Simulation summary

crystal	symmetry	system	method	remark	result
Al:ZrO$_{2}$, monoclinic P21/c, with Al on 6.25% of cation sites, compensating V_O on 1.56% and uncompensated V_O on 3.12% of O sites	-	unstressed, disorder represented by a single Zr$_{30}$Al$_{2}$O$_{61}$ quasirandom cell	DFT-HSE06	not checked against measurements	shortest lattice parameter of the pseudocubic cell 5.137 angstrom; pseudocubic lattice parameter b$_{pc}$, with a$_{pc}$ ≤ b$_{pc}$ ≤ c$_{pc}$ 5.162 angstrom; pseudocubic long-axis length 5.299 angstrom
indium aluminum phosphide InAl$_{3}$P$_{4}$	#215	Ag$_\text{Al}$, alloy with an ordered atomic arrangement	DD-RSH-CAM	-	maximum stable charge state, q$_{max}$ 1 e; lowest stable charge state -2 e
silicon carbide	#216	under [100] uniaxial tensile stress	DFT-r2SCAN	-	stiffness of the softest long-wavelength acoustic mode at a tensile strain of 30% 22.4 GPa
OH-terminated m-ZrO$_{2}$(-111) (4.5 bridging OH nm⁻²)	-	surface Zr atom (bonded to 6 O, and to S of the adsorbate; 1.7 Å below the adsorbate-free surface's top heavy atom; one of 2 alike) beside the adsorbed product of the step OH* + EtSH → SEt* + H2O, adsorbate coverage of 0.75 per nm²	HSE06 ΔSCF on r2SCAN+rVV10 geometries	its lab check passed, but had no case like this; its calibration, in a metal, may not carry over; the product may have lower forms; less sure for a transition metal in a compound	Zr 3d5/2 BE (vs. E$_{vac}$ of the adsorbate-free surface, one-point calibration to experiment) 186.01 eV
reaction Mo((CH3)3CN)2Cl2(g) + chd(g) → Mo(s) + C6H6(g) + 2 CH3C(CH3)NH(g) + C2H4(g) + 2 HCl(g)	-	chd: 1,3-cyclohexadiene	RPBE//rev-vdW-DF2	this method missed its lab check, putting depositions too far uphill	electronic reaction energy ΔE$_{r}$ 2.29 eV; reaction free energy at 200 °C with each gas at 1 bar -1.01 eV; reaction free energy at 300 °C with each gas at 1 bar -1.61 eV; reaction free energy at 400 °C with each gas at 1 bar -2.21 eV
zincblende SiGe	-	C$_\text{Si}$, atomically ordered alloy, global-minimum geometry for each charge state q	DFT-HSE06	the same atoms are lower as another defect; not checked against measurements	one third of the trace of the isotropic elastic dipole tensor, Tr(P)/3, in the 0 charge state (positive if the defect expands the lattice) -12.3 eV
CF$_{3}$I adsorbed on the hydroxylated α-Al$_{2}$O$_{3}$ (0001) surface (15.3 bridging OH nm⁻²)	-	undissociated, 0.73 molecules/nm²	r2SCAN+rVV10	not checked against measurements	adsorption energy, defined as E(adsorbate/surface) − E(surface) − E(free adsorbate) -0.56 eV
3R-stacked bilayer MoS$_{2}$ (AbA BcB)	-	vertical pressure P$_{z}$ = 0.5 GPa, site labels in bottom-up order, uppercase anions	DFT (LDA)	not checked against measurements	vacuum-aligned VBM (upper-side vacuum) -5.601 eV; conduction band edge with respect to the vacuum level above the slab -4.490 eV
a-InGaZnO$_{4}$ at a low density of 5.53 g/cm³	-	O atom (bonded to 1 Ga and 3 Zn; 3.05 Å from the defect) at an O vacancy holding two H (charge +2; as one H on metal and a hydroxyl; the missing O was bonded to 1 In, 1 Ga and 1 Zn; nearest metals Zn at 1.9 Å, In at 2.1 Å, Ga at 2.7 Å, Zn at 3.4 Å and Zn at 3.4 Å)	DFT-r2SCAN	not checked against measurements; a learned potential made the glass; without the cell's charged background, about 0.2 eV higher per unit of positive charge; with the core hole its sign may differ	initial-state ΔBE(O 1s) vs. the O mean in the defect-free film 0.72 eV; initial-state contribution to the O 1s binding energy shift, referenced to the same atom with no defect present 0.16 eV
SiO$_{2}$ (amorphous, dried, strained exposed Si, 1.4 free OH/nm²)	-	reaction Ge2H6 → Ge2H5* + H* (with the H going to the surface's O, opening one of the surface's Si-O bonds), 1.45 nm² supercell	HSE06-D3(BJ)//r2SCAN+rVV10	not checked against measurements; one patch of a glass that a learned potential made; the slab has a lower form	reaction energy from the separated reactants to the adsorbed products -1.50 eV
monoclinic gallium oxide	-	P$_\text{Ga}$, 1 × 10²⁰ defects per cm³ on tetrahedral gallium sites, each of charge +2, excluding scattering by free electrons and holes, mean over crystal directions	HSE06 (partly with r2SCAN force constants) + T-matrix and Boltzmann transport	the same calculation in r2SCAN missed its lab check on dopants that give free carriers	lattice thermal conductivity κ$_{L}$ at 300 K in the mass-only approximation for defect scattering 15.9 W m-1 K-1
the gas-phase reaction NbCl4(NCO) → NbCl4 + NCO	-	-	r2SCAN-D4//PBE0-D3(BJ)	not checked against measurements	bond dissociation energy at 298 K (as an enthalpy) 320.1 kJ/mol
TiN (100), bare	-	WCl5 adsorbed, 1.16 nm² supercell	r2SCAN+rVV10	-	change in the cell's dipole moment on adsorption (positive if its positive end points outward) -1.40 e Å; work function change ΔΦ on adsorption 2.14 eV; vibrational zero-point term in the adsorption energy 0.06 eV; adsorption entropy ΔS$_{ads}$ at 250 °C and 1 bar, harmonic approximation -221 J/(mol K)
TiN(001)/m-ZrO$_{2}$(010)/TiN(001) stack with 5.5 extra O atoms per nm²	-	O atom (bonded to 1 Ti at 1.77 Å and 1 Zr at 1.99 Å with an angle of 143°; 3.9 Å from the defect's centre; 1.8 Å into the monoclinic ZrO2(010) from the electrode's outer plane) at Al on Zr's site (3.4 Å into the monoclinic ZrO2(010) from the electrode's outer plane) in a stack	r2SCAN ΔSCF	atoms' shifts narrowly missed their lab check; one small model of the interface; includes a wider rearrangement of the stack; atoms move off their sites	O 1s core-level shift (CLS) referenced to the same atom in the defect-free cell -0.67 eV
a-InGaZnO (In:Ga:Zn = 2:2:1)	-	In atom (bonded to 5 O at 2.04 to 2.24 Å), non-defective cell, melt-quench realization 3	r2SCAN with semicore states	such values missed their lab check, which had only other elements; a learned potential made the glass	¹¹⁵In quadrupolar coupling constant C_Q 204 MHz
the aqueous reaction H2O2 + Al(OH)2(OAlF(OH)(H2O))(H2O) → AlF(OH)(OOH)(H2O) + Al(OH)3(H2O)	-	undissociated molecules at 1 mol/L in pure water, no explicit solvent	r2SCAN-D4/SMD//B3LYP-D4	checked against only a few measurements	ΔG of reaction (25 °C) 57.7 kJ/mol
gas-phase reaction Zr(OMe)4 + HF → ZrF(OMe)3 + MeOH	-	-	transition-state theory on ωB97M-V//PBE0-D3(BJ)	not checked against measurements; the reactants first form a complex; the barrier from the reactants' complex may be much higher	base-10 logarithm of the per-molecule reaction rate in s⁻¹ at 400 °C and p(co-reactant) = 100 Pa 6.5
dissociation of adsorbed CH$_{3}$CO into adsorbed CH$_{2}$CO and H on Rh(111)	-	-	r2SCAN+rVV10//rev-vdW-DF2	not checked against measurements; the slab's lower magnetic state isn't used	reaction energy at infinite separation of the adsorbed species 0.04 eV
atomic Si adlayer on Ni(111)	-	surface cell area 0.85 nm²	rev-vdW-DF2	not checked against measurements	mean formation energy per adsorbate at 1.2 per nm², against SiH$_{4}$(g) and H$_{2}$(g) -0.85 eV; mean formation energy per adsorbate at 11.8 per nm², against SiH$_{4}$(g) and H$_{2}$(g) -1.01 eV; mean formation energy per adsorbate at 13.0 per nm², against SiH$_{4}$(g) and H$_{2}$(g) -0.97 eV; mean formation energy per adsorbate at 14.2 per nm², against SiH$_{4}$(g) and H$_{2}$(g) -0.93 eV; mean formation energy per adsorbate at 18.9 per nm², against SiH$_{4}$(g) and H$_{2}$(g) -0.55 eV
the transition state of the gas-phase reaction MoO2Br2 + Si(OH)(OSiH3)3 → MoO2(OH)Br + SiBr(OSiH3)3	-	singlet path; second reactant: a molecular model of a lone silanol; surface modeled: silica	ωB97X-D3(BJ)	-	interatomic distance R(Mo-Br) of the cleaving bond 2.73 angstrom; order of the breaking molybdenum-bromine bond from Mayer analysis 0.49; interatomic distance R(Si-O) of the cleaving bond 2.32 angstrom; order of the breaking silicon-oxygen bond from Mayer analysis 0.20; incipient Mo–O bond distance 1.98 angstrom; Mayer bond order of the developing molybdenum–oxygen bond 0.62
(Al, H) co-doped rutile TiO$_{2}$ (1 Ti-site Al and 1 interstitial H in 8 f.u.)	-	film orientation: (101), in-plane lattice: clamped to MoO$_{2}$, space group: P1, configuration: lowest in energy found, axes: ideal rutile cell	DFT-PBEsol	not checked against measurements; for one orientation of the dopants; undoped rutile TiO2 comes out much too soft; includes local shifts around the defects	mean polar off-centring of titanium along the a axis 0.009 angstrom; average b-axis polar displacement of titanium atoms 0.125 angstrom; site-averaged Ti polar displacement δ$_{c}$ 0.049 angstrom
surface reaction HfI$_{3}$(a) → HfI$_{2}$(a) + I(a) on the Si termination of HfSi(210) (unit cell axes b < c < a)	-	-	harmonic transition-state theory on r2SCAN+rVV10//rev-vdW-DF2	the same calculation in rev-vdW-DF2 missed its lab check on barriers	log10(k$_{1}$/s⁻¹), forward step, T = 200 °C 6.0; log10(k$_{1}$/s⁻¹), forward step, T = 300 °C 7.1; log10(k$_{1}$/s⁻¹), forward step, T = 400 °C 7.9; log10(k$_{rev}$/s⁻¹) at 300 °C, per site at unit coverages 12.8
Ge(110) surface covered with adsorbed hydrogen	-	reaction SnH4(g) + H* → SnH3* + H2(g) (exchange with a surface group; the two bonds swap partners) at a surface Ge atom, 1.36 nm² surface cell	HSE06-D3(BJ)//r2SCAN+rVV10	not checked against measurements	adsorption energy before reaction (negative if bound) -0.27 eV; energy of reaction from isolated reactants to isolated products, at the best site identified -0.74 eV
the gas-phase dissociative ionization e⁻ + ZnMe(OSiH3) → Zn(OSiH3)⁺ + CH3 + 2 e⁻	-	-	CCSD(T)//ωB97X-D3(BJ)	not checked against measurements	thermochemical threshold at 0 K 12.05 eV